Simulation summary

the Al(CH3CH(CH2)CH3)3F* → Al(CH3CH(CH2)CH3)2F* + CH3CH(CH2)CH3* step on Al-terminated ZrAl3(110) in the D0₂₃ (tI16) structure was studied in harmonic transition-state theory on RPBE//rev-vdW-DF2, where its lg(k_fwd/s⁻¹) at 200 °C equals 4.0, its lg(k_fwd/s⁻¹) at 300 °C equals 5.6, its lg(k_fwd/s⁻¹) at 400 °C equals 6.7 and its log10 of the backward rate constant in site⁻¹ s⁻¹ at 300 °C and unit coverages equals 3.4.
Within harmonic transition-state theory on rev-vdW-DF2, the reaction CH3* → CH2* + H* on Ni-terminated δ-Ni2Si(100) (axes b < a < c) precovered with 7.6 CH3 per nm² (1.05 nm² cell) (remark: this method missed its lab check on clean surfaces' barriers; the layer rearranges into a higher form than its reference, and a lower one may exist; the search may have missed a lower arrangement of the layer) is found to have a lg(k_fwd/s⁻¹) at 200 °C of 7.8, a lg(k_fwd/s⁻¹) at 300 °C of 8.7, a lg(k_fwd/s⁻¹) at 400 °C of 9.3 and a log10 of the backward rate constant in site⁻¹ s⁻¹ at 300 °C and unit coverages of 10.3.
the reaction Hf(CH3)2(Cp)* → Hf(CH3)2* + (Cp)* on Si-terminated HfSi(210) (axes b < c < a) was studied in harmonic transition-state theory on r²SCAN+rVV10//rev-vdW-DF2 (remark: the same calculation in rev-vdW-DF2 missed its lab check on barriers; DFT didn't follow the whole path), where its lg(k_fwd/s⁻¹) at 200 °C equals -2.3, its lg(k_fwd/s⁻¹) at 300 °C equals 0.6, its lg(k_fwd/s⁻¹) at 400 °C equals 2.6 and its log10 of the backward rate constant in site⁻¹ s⁻¹ at 300 °C and unit coverages equals 8.2.
Within harmonic transition-state theory on RPBE//rev-vdW-DF2, the surface reaction CH3CH* → CH3* + CH* on C54 TiSi2(131) (Si/Ti termination, a < b < c setting) is found to have a lg(k_fwd/s⁻¹) at 200 °C of 0.2, a lg(k_fwd/s⁻¹) at 300 °C of 2.5, a lg(k_fwd/s⁻¹) at 400 °C of 4.2 and a log10 of the backward rate constant in site⁻¹ s⁻¹ at 300 °C and unit coverages of 3.2.